Computed values

ClCrLaO<sub>4</sub> (C2/m, monoclinic) was studied in r2SCAN+U with independent particles and r2SCAN+U's gap, at long wavelengths, where its zero-frequency birefringence at the independent-particle level equals 0.182 and its zero-frequency IPA refractive index n(0) equals 2.14.

PRhSc (Pnma, orthorhombic) was studied in r2SCAN+rVV10, from the optical spectrum, where its intraband plasma frequency equals 2.93 eV.

The (210) surface of AgTe<sub>2</sub> (Pa-3, cubic) was studied in r2SCAN, where its specific surface energy equals 0.27 J m-2.

Within r2SCAN, B1 MgTe is found to have a bulk modulus B<sub>0</sub> of 50 GPa.

Within r2SCAN, Fe<sub>3</sub>Zn<sub>10</sub> (Fmm2, orthorhombic) is found to have a largest site-resolved magnetic moment of 2.84 Bohr magnetons, a net magnetization of 0.47 T, an absolute spin polarisation at the Fermi level of 50 % and an energy gain of the FM state over the most stable alternative spin configuration of 6 meV per magnetic atom.

ZnCl2 (I-42d) (gap: G0W0, wavelength: 1310, height: 262) was studied in r2SCAN with the gap of G0W0@r2SCAN, with independent particles, where its max. principal RI (λ = 1310 nm) equals 1.69.

MgSb<sub>4</sub>Se<sub>7</sub> (P-3m1, trigonal) (temperature: 900, bands: hse06, carriers: holes, doping: 19) was studied in AMSET without the carriers' screening of phonons (r2SCAN's bands fitted to HSE06's, with spin-orbit coupling), where its AMSET hole drift mobility at T = 900 K equals 13 cm²/Vs, its AMSET-calculated p-type mobility at 900 K along the axis with the second-highest mobility equals 13 cm²/Vs, its relative contribution of polar optical phonons to hole scattering in the pure crystal at 900 K equals 94 %, its 1/τ<sub>POP</sub> (holes, pure crystal, 900 K) equals 196.8 per ps, its AMSET carrier mobility at a p-type doping level of 10¹⁹ cm⁻³ and T = 900 K equals 12 cm²/Vs and its AMSET-predicted p-type electrical conductivity at a carrier density of 10¹⁹ cm⁻³ and T = 900 K equals 21 S/cm.

HfNiPZr (P2<sub>1</sub>/m, monoclinic) was studied in the Boltzmann equation for a metal (on r2SCAN's electron-phonon coupling, with PBEsol's spin-orbit correction), where its electron λ<sub>mfp</sub> (300 K, r2SCAN, any SOC correction applied) equals 5.8 nm, its phonon-limited electrical resistivity at 300 K equals 39.06 μΩ cm, its 300 K resistivity of 8-nm-wide square nanowires from r2SCAN, corrected for spin-orbit interaction where applicable equals 26.4 μΩ cm, its Drude momentum relaxation time of electrons at 300 K in r2SCAN, with any spin-orbit coupling correction included equals 14.6 fs, its resistivity anisotropy ρ<sub>max</sub>/ρ<sub>min</sub> (r2SCAN, with any spin-orbit correction) equals 5.42 and its electrical resistivity due to phonon scattering at 300 K in the direction of highest conductivity (r²SCAN plus any spin-orbit coupling correction) equals 19.47 μΩ cm.

C<sub>2</sub>Co<sub>3</sub>O<sub>10</sub>Se<sub>2</sub> (C2/m, monoclinic) was studied in HSE06, where its MFP below which phonons contribute 50% of κ<sub>lat</sub> at 300 K (HSE06, BTE) equals 20.2 nm and its four-phonon scattering fraction for heat-carrying phonons at 300 K (BTE, HSE06) equals 20.6 %.

Within r2SCAN+rVV10, the (010) surface of B<sub>4</sub>O<sub>7</sub>Sr (Pmn2<sub>1</sub>, orthorhombic) is found to have a specific surface energy of 1.13 J m-2.

The (110) surface of MgSb2O6 (P42/mnm) was studied in r2SCAN, where its specific surface energy equals 1.40 J m-2.

Au<sub>2</sub>GeSe<sub>4</sub>Sr (I222, orthorhombic) was studied in r2SCAN, where its theoretical density equals 6.60 g/cm3, its signed distance to the hull of all other phases (positive above) equals 15 meV per atom and its E<sub>coh</sub> equals 3.56 eV atom⁻¹.